Computed values

Cd3AsAt3 (Pmm2) | r2SCAN+rVV10 | formation energy per atom: -0.4 eV per atom
BaCa2Zn3Si3 (P-6m2) | DFT-r2SCAN | formation energy per atom: -0.5 eV per atom
cubic CoTi2S4 (Fd-3m, no. 227) | DFT-r2SCAN | net spin moment: 0.1 μB per atom
cubic NbMnSb (F-43m, no. 216) | DFT-r2SCAN | volumetric mass density: 7.96 g/cc | formation energy with respect to competing phases: 121 meV atom⁻¹ | cohesive energy per atom: 4.22 eV per atom | total DOS at the Fermi energy: 0.34 per eV per atom
triclinic V2OF5 (P1, no. 1) | r2SCAN+U | largest atomic magnetic moment: 1.45 μB | magnetization: 0.35 T | FM stabilisation energy against the most favourable competing order: 2 meV per magnetic atom
NaBi(SeO4)2 (C2/m) | DFT-HSE06 | calculated smallest direct gap: 4.94 eV | volumetric mass density: 4.40 g/cc | formation energy with respect to competing phases: -1 meV atom⁻¹
orthorhombic LuY2O4Br (Cmcm, no. 63) | DFT-HSE06 | calculated band gap: 5.9 eV
tetragonal MnAu2 (I4/mmm, no. 139), double counting: fixed, kelvin: 600 | PBEsol+DMFT at 600 K with a fixed double counting, paramagnetic | calculated paramagnetic-phase band gap from dynamical mean-field theory: 0.0 eV | largest long-lived local moment of the paramagnet along a single axis from dynamical mean-field theory: 3.9 μB | maximum instantaneous local moment along a single axis (DMFT): 4.00 μB